Formula & Symmetry & Case & Functional & Calculated VBM–CBM gap [eV] \\
\hline
NaHgPS4 & I-4 & - & DFT-HSE06 & 3.35 \\
Nb2WCu2Al4 & Cm & - & DFT-r2SCAN & 0.00 \\
Ag2Al & Cm & (010)-oriented surface, 5.8 Å thick & HISS & 0.00 \\
Fe3Co2Pt4Ni & Pmm2 & - & HSE12s & 0.00 \\
YSn3 & - & (111) film, about 11 Å thick, with Ga for the outermost Sn & AM05 & 0.00 \\
Nb5Bi & Cmmm & (100)-oriented surface, 9.2 Å thick & DFT-HSE06 & 0.00 \\
CeRuSn & C2/m & - & DFT-PBEsol & 0.00 \\
Ti3CuZn2 & P4/mmm & - & DFT-HSE06 & 0.00 \\